DFT results

formula, symmetry, case, functional, theoretical VBM–CBM gap [eV], experimental value
tetragonal hafnium zirconate, P-4m2, on the lattice of HfTiO4, SCAN, 4.83, -
orthorhombic PbRuO₄, Cmmm, at 8 GPa, LDA, 0.00, -
zinc-blende BP, F-43m, -3% uniaxial strain along [110], PBEsol, 0.79, "unstrained BP (zincblende, F-43m): band gap = 2.1 eV (300 K)"
In2Al2BN5, R3m, at 12 GPa, SCAN, 0.70, -
trigonal ZrTaWN₃, P3m1, -, rVV10, 0.00, -
tetragonal FePt₂Ni₅, P4/mmm, -0.75% biaxial strain in the (001) plane, LDA, 0.00, -
HfZrSe₁₀, -, ultrathin sheet, vdW-DF-cx, 0.00, -
orthorhombic hafnium orthosilicate, Cmmm, +4.5% shear strain between [010] and [100], SCAN, 2.46, unstrained HfSiO4 (amorphous): band gap = 6.0 eV
trigonal Zn₃SSeTe, P3m1, -, PBEsol+D3, 0.28, -
cubic NaBaTiBiO₆, F-43m, at 12 GPa, PBE0, 3.35, -
Cr2IBr5, -, sheet, PBE, 1.52, -
trigonal GeSi₃O₈, P3, -1% biaxial strain in the (0001) plane, PBE0@PBE, 7.52, -